Computed values

Ag4 Al1 Zn5(110) slab (P4/mmm), 7.9 Å film; AM05 (remark: doubtful: it includes the strain energy of another functional's geometry); E_surf: 1.36 J/m²